{"formula": "hexagonal MgYAu2", "sg": "P6_3/mmc", "case": "substitutional Ag on the Mg site, 1/8 substitution", "xc": "HSE06", "substitutional energy [eV]": 0.76}
{"formula": "Pd3NiZn2", "sg": "Cmmm", "case": "(010) surface, 12.7 Å film", "xc": "HSE06", "theoretical bandgap [eV]": 0.00}